{"compound": "rock-salt TiC", "space_group": "Fm-3m", "method": "DFT (r2SCAN)", "density of states within about 0.2 eV of the Fermi level [states/eV per atom]": 0.129, "Drude plasma energy (mean over directions) [eV]": 3.808, "resistivity times mean free path, ρλ (mean over directions) [10⁻¹⁶ Ω m²]": 23.39}
{"compound": "Au5Ca", "space_group": "#216", "method": "PBE+D3(BJ)", "density of states within about 0.2 eV of the Fermi level [states/eV per atom]": 0.321}
{"compound": "Bi2Cu3", "space_group": "#164", "method": "DFT (PBEsol)", "density of states within about 0.2 eV of the Fermi level [states/eV per atom]": 0.369, "elastic constant C11 [GPa]": 81.28, "elastic constant C12 [GPa]": 78.38, "elastic constant C13 [GPa]": 72.75, "elastic constant C33 [GPa]": 98.44, "elastic constant C44 [GPa]": 41.66}
{"compound": "WNbC2", "space_group": "Pmm2", "method": "revPBE", "density of states within about 0.2 eV of the Fermi level [states/eV per atom]": 0.609, "mean Fermi velocity [10⁵ m/s]": 3.644}